DFT results

Crystal	Space group	Case	Functional	Calculated energy band gap [eV]	lab value
orthorhombic SbNS2Cl6	Immm, No. 71	at 0.5 GPa	HISS	3.30	-
monoclinic Cd2Sn2AsBiSb2	C2, No. 5	on the lattice of Zn2Sn2AsBiSb2	HSE12s	0.29	-
tetragonal CsRbAgCl7	I-4m2, No. 119	-	GW (G₀W₀@HSE06)	2.94	-
bixbyite diindium trioxide	-	+2.4% biaxial strain in the (001) plane	DFT (LDA)	0.77	unstrained In2O3 (bixbyite, Ia-3): band gap = 2.7 eV (indirect, from optical absorption, approximate)
trigonal BGa3Al4N8	P3m1, No. 156	-	DFT-r2SCAN	3.51	-
tetragonal MgZn4S5	I-4, No. 82	on the lattice of MgZn4Se5	DFT-PBEsol	1.68	-
trigonal CsAgHfF6	P312, No. 149	+2.25% shear strain between [1-100] and [11-20]	DFT-HSE06	5.45	-
hexagonal Rb2CdZnP2	P-6m2, No. 187	-	DFT-HSE06	0.82	-
TiTaNi2Al4	Pmm2	-	DFT-r2SCAN	0.00	-
Ba2Br5	Ibam	-1.5% biaxial strain in the (001) plane	optPBE-vdW	0.00	-
cubic Sn2C	Fm-3m, No. 225	-	DFT-HSE06	0.00	-
monoclinic MgZn2Cl6	C2/m, No. 12	on the lattice of MgCd2Cl6	DFT (LDA)	3.77	-
monoclinic B2S2O9	C2, No. 5	-	DFT-PBEsol	6.88	-
triclinic Cs3CuF6	P-1, No. 2	at 4 GPa	HLE17	1.55	-
V2BC	Amm2	on the lattice of Ti2BC	rVV10	0.00	-
cubic Fe2NiPb	F-43m, No. 216	-	PBEsol+DMFT	0.00	-
trigonal In3Al3P2Sb4	P3m1, No. 156	-	HISS	0.49	-
MnNi5	Cmmm	+2.25% shear strain between [100] and [010]	PBEsol+DMFT	0.00	-
LiYPtSn	F-43m	-	B3LYP	1.48	-
orthorhombic In2AlP3	Cmc2_1, No. 36	-	vdW-DF3-opt1	1.32	-
trigonal SrCa2Se3	P-3m1, No. 164	-	DFT-HSE06	3.00	-
orthorhombic B5N4P	Imm2, No. 44	-	DFT-PBEsol	0.16	-
tetragonal MgRhZn	I4mm, No. 107	-	HISS	0.00	-
NaCl-type magnesium selenide	-	+1.5% biaxial strain in the (110) plane	DFT-r2SCAN	2.30	unstrained MgSe (zincblende, F-43m): band gap = 4.0 eV
Cu3PTe4	P-43m	-	HISS	0.00	-
Zn5S4Te	P3m1	-3% uniaxial strain along [1-100], other dimensions held	rev-vdW-DF2	0.00	-
orthorhombic SnSi4C2Ge3	Imm2, No. 44	-	DFT (LDA)	0.00	-
Mg2PbGeP4	I-4	on the lattice of Mg2PbGeAs4	DFT-PBEsol	0.52	-
monoclinic aluminium orthophosphate	P2/c, No. 13	-	DD-RSH-CAM+SOC	9.43	AlPO4 (phase not stated): optical gap = 8.1 eV
monoclinic MgSnSiO5	Cc, No. 9	-	DFT-HSE06	5.09	-
Nb4Mo3Pt	Pmmm	+4.5% biaxial strain in the (001) plane, other dimensions held	DFT-r2SCAN	0.00	-
orthorhombic BeZnS2	Pmn2_1, No. 31	-	DFT (LDA)	2.70	-